Simulation summary

When neutral Va_Y in LaYAl₂O₆ (Imm2) (40-atom cell) is calculated with vdW-DF-cx, the net spin moment of the cell is 2.966 μB and the largest spin moment on one atom is 0.355 μB. We ran DFT-r2SCAN on a (100) surface slab of TiPdNiAu (about 8 Å thick, with Cu for the outermost Au) and found that its net moment is 0.15 μB/atom. We ran PBEsol+D3 on KBaSb (P6₃/mmc) (remark: doubtful: it includes the strain energy of another functional's geometry) and found that its energy of formation is -0.82 eV/atom. We ran DFT-HSE06 on neutral Sc_Pd (next to 3 Mg, 6 Pd, 4 Sc and 1 Sn) in MgSc₂Pd₄Sn (R-3m) (32-atom cell) and found that its density of states within about 0.4 eV of the Fermi level is 0.372 states/eV per atom.